{"formula": "SrMgZnAgSi2", "sg": "Cm", "xc": "PET-MAD-S 1.6 (machine-learned potential)", "mixing energy relative to SrMgAg2Si2 and SrMgZn2Si2 in the P-3m1 structure [meV atom⁻¹]": 1.413}